DFT results

r2SCAN with HSE06 band edges gives sulfur-site selenium in orthorhombic Ag1 Al1 P2 S6 (Fdd2) (Wyckoff position 16b at (0.02, 0.24, 0.5), most favourable chemical potential limit for the defect) (remark: further charges may be stable) a formation energy ΔEf with the Fermi level at the center of the bandgap of 0.04 eV.